{"formula": "Fe2Ta2Te5Se", "sg": "Pm, #6", "xc": "r2SCAN", "remark": "doubtful: it includes the strain energy of another functional's geometry", "mixing energy relative to FeTaTe3 and FeTaSe3 in the P21/m structure [meV per atom]": 6.938}